* YFeSn3 (Amm2): r2SCAN sizes of spin moments (with spin-orbit coupling, Fe) 2.57 μB
* zircon-type dysprosium vanadate: r²SCAN shifted to the HSE06 gap refractive index at 589 nm (across c) 2.02, refractive index at 589 nm (along c) 2.20
* CaPbCu2F8 (I-4): r²SCAN+U nearest neighbours (Cu–F) 1.89 Å, nearest neighbours (Ca–F) 2.31 Å, nearest neighbours (Pb–F) 2.47 Å
* ScPaS3 (Cmcm): r2SCAN net magnetic moment 0.00 μB/atom
* RuRhPdPt (P4mm): r2SCAN unscreened plasma energy of free electrons 6.75 eV, least unscreened plasma energy over polarisations 5.51 eV, plasmonic quality −ε1/ε2 at 633 nm 1.0, sunlight absorbed by an opaque piece 19 %, daylight through a 10 nm film 11 %, width of hyperbolic range 0.00 eV
* PrAgSb2 (P4/nmm): r²SCAN+rVV10 states at the Fermi level 0.20 per eV per atom
* Cs2Na2CeSe4 (C2/m): r²SCAN+rVV10 hole mass (at 7° from a) 1.7 m_e, hole mass (along b) 1.9 m_e, hole mass (at 7° from the normal to the ab plane) 6.9 m_e
* CaEu2AsBr3 (P4/mmm): r²SCAN+rVV10 quadrupole coupling size (Eu) 382 MHz, highest NQR line (Eu) 114 MHz, field gradient Vzz (As) 3.81 ×10²¹ V/m², field gradient's asymmetry (As) 0.00, quadrupole coupling size (As) 28.7 MHz, highest NQR line (As) 14.3 MHz
* La8Sb3As3 (C2): r²SCAN+rVV10 magnetisation 0.036 T, spin polarisation at Fermi level -15 %
* CsBiCuCl6 (C2): r²SCAN with spin–orbit coupling orbital moments (spins along b, Cu) 0.026 μB, orbital moments (spins along [0.86 0 1], Cu) 0.026 μB
* YSc2HfRh4 (R-3m): r2SCAN electrons per atom (filled shells, Rh 4d) 8.4, band centre from the Fermi level (filled shells, Rh 4d) -3.02 eV
* SbP2O6F (C2/c): r2SCAN field gradient Vzz (Sb) -24.8 ×10²¹ V/m², field gradient's asymmetry (Sb) 0.39, quadrupole coupling size (Sb) 326 MHz, highest NQR line (Sb) 95.2 MHz, field gradient Vzz (P) -6.76 ×10²¹ V/m², field gradient's asymmetry (P) 0.60
* CeGdO2Te (I4mm): r2SCAN formation energy -3.19 eV/atom
* Na2SrI2Br2 (C2/m): r²SCAN+rVV10 shifted to the HSE06 gap onset of direct absorption at 1 per μm 4.48 eV, calculated onset above band gap 0.22 eV, onset of direct absorption at 10 per μm 5.53 eV, direct absorption at 589 nm 0.00 per μm, efficiency of an ideal solar cell 0.5 μm thick by direct absorption 0.0 %
* Na2ZnB2O5 (C2/c): r2SCAN field gradient Vzz (Na) -1.64 ×10²¹ V/m², field gradient's asymmetry (Na) 0.84, quadrupole coupling size (Na) 4.13 MHz, highest NQR line (Na) 2.29 MHz, field gradient Vzz (Zn) 1.84 ×10²¹ V/m², field gradient's asymmetry (Zn) 0.20
* Na3SmMn3O3(AsO4)3 (P63/m): r²SCAN+U electron density of states mass 3.8 m_e, effective density of conduction states at 300 K 1.8e+20 per cm³, distance to the next conduction band of its spin 0.00 eV, distance to the conduction bottom of the other spin 1.47 eV, hole mass 5.6 m_e, hole density of states mass 4.8 m_e
* Ba4PdZn3 (Pmm2): r2SCAN interband ε2 (3 eV) 7.6, interband ε2 (5 eV) 3.7
* Pd3Se (Immm): r2SCAN mean Bader charge (Pd) 0.02 e, mean Bader charge (Se) -0.07 e
* U4RuPt (P1): r2SCAN mean Bader basin volume (U) 19.3 Å³, mean Bader basin volume (Ru) 19.0 Å³, mean Bader basin volume (Pt) 21.7 Å³
* Zr5Ti (P-62m): r2SCAN interband ε2 (3 eV) 16, interband ε2 (5 eV) 8.1
* SrPt4Sn (F-43m): r2SCAN wavelength (dip in reflectance) 690 nm, reflectance (dip in reflectance) 56 %
* TlCuPO4 (C2/c): r2SCAN electron mass (along b) 4.4 m_e, electron mass (at 4° from the normal to the bc plane) 33 m_e
* VNiGe (Pnma): r2SCAN quadrupole coupling size (Ni) 4.59 MHz, highest NQR line (Ni) 2.48 MHz, field gradient Vzz (Ge) -2.87 ×10²¹ V/m², field gradient's asymmetry (Ge) 0.66, quadrupole coupling size (Ge) 13.6 MHz, highest NQR line (Ge) 2.19 MHz
* KFeUSe3 (Cmcm): r²SCAN+rVV10 spin polarisation of current -100 %
* Rb2NaMnO4 (P21/m): r²SCAN+U mean Bader charge (Rb) 0.86 e, mean Bader charge (Na) 0.88 e, mean Bader charge (Mn) 1.93 e, mean Bader charge (O) -1.13 e
* Y5RuIn4 (P4/mmm): r2SCAN mean field temperature 131 K, Curie Weiss temperature 92 K, magnon bandwidth 566 meV
* BaIr4Se8 (C2/m): r2SCAN electrons per atom (filled shells, Ba 5p) 6.0, band centre from the valence band top (filled shells, Ba 5p) -13.76 eV, electrons per atom (filled shells, Ir 5d) 7.7, band centre from the valence band top (filled shells, Ir 5d) -2.68 eV, electrons per atom (filled shells, Se 4p) 4.4, band centre from the valence band top (filled shells, Se 4p) -3.66 eV
* Sc2Pd3Si4 (Cmce): r2SCAN interband ε2 (0.5 eV) 76, interband ε2 (0.75 eV) 36, interband ε2 (1 eV) 30, interband ε2 (1.25 eV) 30, interband ε2 (1.5 eV) 26, interband ε2 (2 eV) 19
* SnGe7Te8 (R3m): r²SCAN+rVV10 electrons per atom (filled shells, Sn 5s) 1.8, band centre from the valence band top (filled shells, Sn 5s) -6.48 eV, electrons per atom (filled shells, Sn 5p) 2.1, electrons per atom (filled shells, Ge 4s) 1.9, band centre from the valence band top (filled shells, Ge 4s) -7.72 eV, electrons per atom (filled shells, Ge 4p) 2.2
* TlRuV2O8 (C2/m): r²SCAN shifted to the HSE06 gap refractive index at long wavelengths 2.34, electronic permittivity 5.48, refractive index at 589 nm 2.68, birefringence at long wavelengths 0.150, birefringence at 589 nm 0.395, onset of direct absorption at 1 per μm 1.97 eV
* C14H26N2O12Zn (P-1): r²SCAN+rVV10 mean Bader charge (N) -1.34 e, mean Bader charge (H) 0.43 e, mean Bader charge (Zn) 1.39 e, mean Bader charge (C) 0.39 e, mean Bader charge (O) -1.27 e
* MgMnAu4Al2 (R-3m): r2SCAN shear modulus 33.2 GPa, Young's modulus 91.4 GPa, Poisson ratio 0.38, density 11.7 g/cm³, hydrostatic bulk modulus 124 GPa, universal anisotropy index 2.6